Calculated properties

cleavage of the Ge–Ge bond in GeF3-GeH3 (Ge cluster model) by F⁻ in aqueous solution, 1 M etchant, 3 more waters treated explicitly, associative channel; ωB97M-V/SMD//B3LYP-D4 (remark: this method missed its lab check; ωB97M-V's barriers for Ge and SiGe are far above those from measured etch rates); gas-phase electronic energy term in the Gibbs free energy barrier ΔG‡ at 25 °C: 197.6 kJ mol⁻¹; continuum solvation contribution to ΔG‡ at 25 °C: -47.2 kJ mol⁻¹; zero-point energy contribution to the Gibbs free energy of activation at 25 °C: -8.4 kJ mol⁻¹; thermal enthalpy contribution to the Gibbs free energy of activation at 25 °C: -5.1 kJ mol⁻¹; entropy term (-TΔS) of the free energy barrier at 25 °C: 8.2 kJ mol⁻¹
m-hafnium dioxide, Mo atom occupying a Hf lattice site (Mo_Hf), most stable geometry for each charge state; HSE (remark: the supercell may bias an open shell's anisotropy; not checked against measurements); CTL (0/-1) referenced to the valence band edge, cell volume changed hydrostatically by -1.5%: 4.065 eV; CTL (0/-1) referenced to the valence band edge, cell volume changed hydrostatically by +1.5%: 3.847 eV; thermodynamic transition level ε(0/-1) relative to the valence band maximum under -2% biaxial strain in the (001) plane: 4.138 eV; thermodynamic transition level ε(0/-1) relative to the valence band maximum under +2% biaxial strain in the (001) plane: 3.819 eV; ε(0/-1) − E_VBM under [100] uniaxial stress at -1% strain: 4.019 eV; ε(0/-1) − E_VBM under [100] uniaxial stress at +1% strain: 3.878 eV
amorphous mixed oxide of indium, gallium and zinc in the atomic proportions 1:3:2, Zn atom (bonded to 5 O; 3.49 Å from the defect) at an O vacancy (charge +2; the missing O was bonded to 2 Ga and 1 Zn; nearest metals Ga at 2.3 Å, Zn at 2.7 Å, Ga at 3.2 Å, Ga at 3.4 Å and Zn at 3.5 Å); r²SCAN (remark: not checked against measurements; a learned potential made the glass; without the cell's charged background, about 0.2 eV higher per unit of positive charge; with the core hole its sign may differ); Zn 1s binding energy shift in the initial-state approximation, relative to the Zn mean in the pristine film: 0.03 eV; Zn 1s binding energy shift in the initial-state approximation, relative to the same atom without the defect: 0.00 eV
isolated system of one neutral helium atom and one neutral zirconium atom, lowest state found, referenced to the free atoms; scalar-relativistic ωB97M-V (remark: not checked against measurements); potential energy of interaction with the atoms 0.07 Å apart: 9537.9 eV; potential energy of interaction with the atoms 0.1 Å apart: 5580.2 eV; potential energy of interaction with the atoms 0.125 Å apart: 3870.5 eV; potential energy of interaction with the atoms 0.15 Å apart: 2805.7 eV; potential energy of interaction with the atoms 0.2 Å apart: 1626.9 eV; potential energy of interaction with the atoms 0.25 Å apart: 1047.8 eV
wurtzite AlN with Lu on 50% of the cation sites, stress-free, one quasi-random Al24Lu24N48 cell; HSE06 on r2SCAN+rVV10 geometries (remark: this method missed its lab check); calculated energy gap (counting any defect levels): 3.94 eV
CH2CC on the Al-terminated (110) surface of Al3Ti; r2SCAN+rVV10//rev-vdW-DF2 (remark: the same calculation in rev-vdW-DF2 missed its lab check); formation energy referenced to gas-phase CH4 and H2: 4.43 eV
the gas-phase dissociative ionization e⁻ + GeH3(NHMe) → GeH2(NHMe) + H⁺ + 2 e⁻; PBE0-D3(BJ)//ωB97X-D3(BJ) (remark: not checked against measurements); thermodynamic threshold energy at 0 K: 16.88 eV
Ti-doped tetragonal ZrO2 (P42/nmc) with 6.25% of the cation sites substituted, Zr30Ti2O64 SQS supercell, one configuration, matched to the polar phase's (001) plane at 0% biaxial strain, own lowest-energy orientation; r²SCAN (remark: not checked against measurements); smallest of the three pseudocubic lattice parameters: 5.053 angstrom; median of the three pseudocubic lattice parameters: 5.087 angstrom; longest edge of the pseudocubic cell: 5.288 angstrom
YAl3N4 (Cm), Fe atom occupying an Y lattice site (Fe_Y), chemically ordered alloy; DD-RSH-CAM (remark: this method missed its lab check on levels); luminescence band width at 300 K for capture of an electron by the defect with charge +1: 0.56 eV
amorphous In-Ga-Zn oxide (In:Ga:Zn = 1:1:4), O atom (bonded to 1 Ga and 3 Zn; 2.67 Å from the defect) at an O vacancy (charge +2; the missing O was bonded to 1 In and 3 Zn; nearest metals Zn at 2.4 Å, Zn at 2.4 Å, Zn at 2.4 Å, In at 2.6 Å and Zn at 3.1 Å); r²SCAN (remark: not checked against measurements; a learned potential made the glass; includes a lasting rearrangement of the glass; without the cell's charged background, about 0.2 eV higher per unit of positive charge; with the core hole its sign may differ); O 1s binding energy shift in the initial-state approximation, relative to the O mean in the pristine film: 0.51 eV; O 1s binding energy shift in the initial-state approximation, relative to the same atom without the defect: 0.23 eV
clean (2 × 1) Ge(001) surface, band of the umbrella of SiH3 bonded to Si (one mode per cell) at the reacting site after the step Si2H6(g) → Si2H5* + H* (at neighbouring atoms of two dimers in one row (bare Ge and bare Ge)), slab model with a cell area of 2.6 nm²; r2SCAN+rVV10 (remark: the product may have lower forms); harmonic vibrational wavenumber ν̃: 849 cm^-1; harmonic frequency ω of the deuterated analog (D for H): 632 cm^-1
β-Si3N4(0001) with 6.0 NH2/nm² and 6.0 NH/nm², band of the symmetric Si-N stretch of NH bonded to two Si (mixed with the rock of CH3 bonded to Si; symmetric Si-C stretch of CH3 bonded to Si; one mode per cell) at the reacting site after the step N-H* + SiMe2(NMe2)2 → N-SiMe2(NMe2)* + HNMe2, slab model with a cell area of 1.5 nm²; GGA-PBEsol (remark: not checked against measurements; the product may have lower forms; less sure, as it couples to atoms that were held; rough, from few k-points); in-plane infrared intensity I_x + I_y per cell: 26 km/mol
Al_Co at the Σ3 (112)[1-10] STGB in fluorite-structured CoSi2, 1 solute atom per 1.04 nm²; r²SCAN (remark: not checked against measurements; the fracture surfaces are metastable; the host has moments that may be an artifact); free-surface minus interface segregation energy per solute atom (Rice-Wang, negative = embrittling), with the solute at its as-cleaved surface site: -2.06 eV; change in work of separation per area, solute retained at the site exposed by cleavage: -0.32 J/m²; as-cleaved fracture-surface segregation energy relative to substitutional solute in bulk CoSi2 (negative = attractive): -2.65 eV
e + VO(NH2)3 → NH2 + VO(NH2)2+ + 2e (dissociative ionization, gas phase); PBE0-D3(BJ)//ωB97X-D3(BJ) (remark: not checked against measurements); thermodynamic threshold energy at 0 K: 10.88 eV
elementary step CH2NH* → CH2N* + H* on the Si-terminated (011) surface of MnP-type RhSi (axes b < a < c); harmonic transition-state theory on rev-vdW-DF2 (remark: this method missed its lab check on barriers); decadic logarithm of the forward rate coefficient in s⁻¹ at 200 °C: 5.1; decadic logarithm of the forward rate coefficient in s⁻¹ at 300 °C: 6.8; decadic logarithm of the forward rate coefficient in s⁻¹ at 400 °C: 7.9; lg(k_rev/s⁻¹) at 300 °C, site-normalised, unit coverages: 7.2; log10 of the reaction probability per gas-surface collision at 300 °C: 0.0
bare W(110) vs. amorphous Si3N4 (4.3 nm⁻² NH2, 4.3 nm⁻² NH), initial uptake of Hf(NO3)4 after the inhibitor (dimethylamino)trimethylsilane (100 Pa; a layer with a one-molecule gap in each cell wherever it stays), under 10 Pa of precursor; transition-state theory on rev-vdW-DF2//r2SCAN+rVV10 (no better than guessing on published processes) (remark: this method missed its lab check on sticking probabilities; first steps on ideal surfaces, not a film's selectivity; one patch of a glass that a learned potential made; the limits are for a further step that takes 1 s or no time; the slab has a lower form; this approach missed its lab check on selectivity; uptake on Si3N4 may be too high; uptake on W(110) may be too high); lower limit of the common logarithm of the W(110)-to-Si3N4 uptake-rate ratio at 150 °C: 0.0; upper bound for the uptake rate on W(110) relative to that on Si3N4, as log10, at 150 °C: 1.6
bare Mo(110) surface, F atom (in C4F4; bonded to C, and to Mo of the surface; one of 2 alike) of reacted hexafluorobutadiene (split into C4F4 (on Mo) and 2 × F (on Mo)), coverage 0.89 × 10¹⁴ cm⁻²; RPBE ΔSCF on r2SCAN+rVV10 geometries (remark: its lab check passed, but had no case like this; other products may be lower); F 1s core-level binding energy relative to E_F (calibrated against one experimental peak): 685.21 eV
TaCl5(ads) on a-SiO2, OH site density 4.1 /nm², molecularly adsorbed at 0.69 per nm²; ωB97M-V//r2SCAN+rVV10 (remark: the same calculation in r2SCAN+rVV10 missed its lab check; one small patch, and a learned potential made the glass; the surface is metastable, as it has a lower form); adsorption energy (negative if bound): -1.25 eV
self-trapped holes (peroxide, charge state +2) in amorphous In-Zn-O (In:Zn = 1:3), average for sites at the top of the valence band; r²SCAN (remark: a learned potential made the glass; not checked against measurements, and a related check on crystals missed); (0/2+) thermodynamic transition level below the conduction band edge: 1.08 eV; (0/2+) thermodynamic transition level above the valence band edge: -0.14 eV
perovskite BaZrO3, (001) film at +2% biaxial strain, space group Fmmm, pseudocubic axes a ≤ b; GGA-PBEsol (remark: the same calculation in PBEsol on the r2SCAN+rVV10 structure missed its lab check; its symmetry isn't settled); high-frequency dielectric constant along a: 4.96; b-axis optical permittivity: 4.92; c-axis electronic dielectric constant: 4.95
4-layer stack of InSe in AbbA BccB CaaC BccB stacking, atomic planes listed from the bottom, A/B/C for anions and a/b/c for cations; LDA (remark: not checked against measurements); calculated energy gap: 0.66 eV
molybdenum disilicide (MoSi2) (I4/mmm), Si_Mo at the (110) stacking fault, one half-crystal displaced by 1/4[1-11] relative to the other; RPBE on r2SCAN geometries (remark: not checked against measurements; the reference site may not be converged); E_seg at the site nearest the fault plane, negative for binding: -0.503 eV
fully strained (unrelaxed in-plane) epitaxial Fe layer on Ag(110); rev-vdW-DF2 (remark: the same calculation in r2SCAN+rVV10 missed its lab check on wetting; two layers have merged into one denser, buckled layer); formation energy per atom of monolayer 2 relative to the unstrained bulk metal: 0.52 eV; formation energy per atom of monolayer 3 relative to the unstrained bulk metal: -0.16 eV
PF2 adsorbed on Ru/Si-terminated CsCl-type RuSi(110); r2SCAN+rVV10//rev-vdW-DF2 (remark: the same calculation in rev-vdW-DF2 missed its lab check); energy of formation from HF(g), PH3(g) and H2(g): -2.28 eV
gas-phase reaction ZrCp(NH2)3 → ZrCp(NH2)2 + NH2; ωB97M(2)//PBE0-D3(BJ) (remark: not checked against measurements); bond strength as the dissociation enthalpy at T = 298 K: 398.7 kJ mol⁻¹
intermediate in the aqueous cleavage of the Ga-P bond of Ga(OH)2(H2O)-PH2 (a cluster model of GaP) by water, no further explicit waters, etchant at 1 mol/L, hydrolysis; at this point: with the bond whole and no new group other than water on the metal; B3LYP-D4/C-PCM; r(Ga–P_leaving): 2.455 angstrom
unsupported 5-cation-layer ZrO2 (101) slab cleaved from the tetragonal P42/nmc phase, top and bottom surfaces each with 1 × (3 O removed, 2 N put in their place) per 45 Å² in-plane cell, indices in the 3.6 × 3.6 × 5.2 Å basis; one-shot HSE06 on r2SCAN+rVV10 orbitals and geometries (remark: not checked against measurements; it may have no barrier to the lower form; only metastable; the k-mesh can miss a band edge); ionisation potential referenced to the higher of the two faces' vacuum levels: 6.81 eV; E_vac − E_VBM at the surface with the lower E_vac: 6.46 eV; EA (higher-vacuum-level surface): 2.10 eV; E_EA on the low-vacuum-level side of the slab: 1.74 eV; calculated energy gap (counting any surface states): 4.72 eV
S-doped InAs (F-43m, 5.6×10²⁰ cm⁻³, 3.12% of As sites substituted), periodic dopant array, charge state q = 0, cell fixed to the undoped r2SCAN+rVV10 lattice, no SOC; HSE06 on r2SCAN geometries (remark: not checked against measurements; the sampled k-points may miss some valleys); E_F − E_CBM: 1.402 eV
CH3C(CH2)N(ads) → CH2C(CH2)N(ads) + H(ads) on Al-terminated θ-phase CuAl2(001); rev-vdW-DF2 (remark: not checked against measurements; the surface itself rearranges); ΔE_r (each adsorbed species calculated separately): -0.14 eV
Ti-doped monoclinic Hf0.5Zr0.5O2 (P21/c) with 9.38% of cation sites substituted, fully relaxed, single Zr15Hf14Ti3O64 SQS; LDA (remark: not checked against measurements); mean optical dielectric constant: 5.35
gallium(III) nitride (GaN), K atom occupying a Ga lattice site (K_Ga); HSE; ZPL energy for electron capture by the -1 charge state: 1.69 eV; Franck–Condon shift for electron capture at charge -1: 0.64 eV; average phonon energy for electron capture in charge state -1: 57 meV; lower bound on the electron–phonon coupling strength (Huang–Rhys S) for electron capture at defect charge -1: 11.2; classical barrier for nonradiative electron capture in the -1 charge state: 0.43 eV; emission peak energy for radiative electron capture in charge state -1: 1.05 eV
gas-phase dissociation B(CF3)2⁺ (rearranged) → B(CF3) + CF3⁺; ωB97M-V//ωB97X-D3(BJ) (remark: not checked against measurements); 0 K dissociation energy: 6.66 eV